First-principles data

Calculations on CuIn (R-3m) with revPBE (remark: doubtful: it includes the strain energy of another functional's geometry) yield a ΔE$_f$ of 0.19 eV atom⁻¹.

With r²SCAN, we obtain for tantalum molybdenum silicide (Ta$_2$MoSi$_6$) (C222) (remark: doubtful: it includes the strain energy of another functional's geometry) a ΔE$_f$ of -0.42 eV atom⁻¹.